First-principles data

α-cristobalite SiO2(101) with 4.9 single silanols per nm², reaction O-BCl2* + H2O → O-BCl(OH)* + HCl (co-reactant's ligand exchange; following O-H* + BCl3 → O-BCl2* + HCl; the grafted B is bonded to one O of the surface), 1.63 nm² cell | rev-vdW-DF2//r2SCAN+rVV10 (remark: r2SCAN+rVV10 missed its lab check on barriers) | activation energy from the adsorbed state: 0.37 eV | ETS − E(separated reactants): -0.48 eV | Ea,rev (from adsorbed products): 0.39 eV | overall kinetic barrier for reaction and desorption (largest cumulative climb between any state and a later one): 0.40 eV
gas-phase reaction Se(OEt)2 + H2O → Se(OH)(OEt) + EtOH | transition-state theory on r2SCAN-D4//PBE0-D3(BJ) (remark: not checked against measurements; the barrier from the reactants' complex may be much higher) | common logarithm of the pseudo-unimolecular rate constant in s⁻¹ at 200 °C with the co-reactant at 100 Pa: -9.1 | common logarithm of the pseudo-unimolecular rate constant in s⁻¹ at 300 °C with the co-reactant at 100 Pa: -7.1 | common logarithm of the pseudo-unimolecular rate constant in s⁻¹ at 400 °C with the co-reactant at 100 Pa: -5.7
the reaction Ir(C2H4)2(Cp)* → Ir(C2H4)(Cp)* + C2H4* on Ir(111) | rev-vdW-DF2 (remark: this method missed its lab check; only an estimate, as no saddle converged) | transition-state energy relative to the adsorbed reactant: 1.19 eV | transition-state level on the energy profile, with the gas-phase reactant as zero: 0.12 eV
β-Si3N4, substitutional carbon on the silicon site, defect charge -1, electron spin 1/2, point symmetry ~C1 | PBEsol on HSE06 geometries (remark: this charge is never the stable one) | integrated spin density summed over all C sites: 0.55 electrons | integrated spin density summed over all N sites: 0.26 electrons | integrated spin density summed over all Si sites: 0.19 electrons